Simulation summary

r2SCAN meta-GGA run on V5Ge3 [P63/mcm], +3% biaxial strain in the (0001) plane, other dimensions held (remark: doubtful) finished: magnetic moment = 0.35 μB/atom